Computed values

wurtzite MgTe in P63mc by r²SCAN0 → calculated VBM–CBM gap 4.34 eV [lab value: band gap = 3.49 eV (β, wurtzite, direct)]
CdSnS2 in P3m1, at the lattice parameters of SnHgS2 by PBEsol → calculated VBM–CBM gap 0.00 eV
Y3ZnN in Pmmm by WC → calculated VBM–CBM gap 0.00 eV
Zn3S2Te in P3m1 by HSE06 → calculated VBM–CBM gap 1.26 eV
cassiterite (tin dioxide), under uniaxial strain of -1% in the [001] direction by DD-RSH-CAM → calculated VBM–CBM gap 4.08 eV [lab value: unstrained SnO2 (tetragonal, P42/mnm): band gap = 3.54 eV (300 K)]
VCu2S4 in P-42m by HSEsol → calculated VBM–CBM gap 0.00 eV
AsOF in P-1, at 2 GPa by v2-sregTM → calculated VBM–CBM gap 3.89 eV
InAl2As2Bi in P3m1, at the lattice parameters of InAl2As2Sb by PBEsol → calculated VBM–CBM gap 0.00 eV